Computed values

NbMoN<sub>2</sub> (P-3m1, #164), -1% isotropic strain within the (0001) plane by PBEsol → density of states within about 0.2 eV of the Fermi energy 0.377 states/eV per atom, Fermi velocity averaged over the Fermi surface 6.237 10⁵ m/s, energy difference ΔE with respect to the unstrained lattice 4.880 meV per atom, mean in-plane stress (negative in compression) -7.417 GPa
K2GeBr6 (P21/c) by PBE+D3(BJ) → CBM effective mass 0.51 mₑ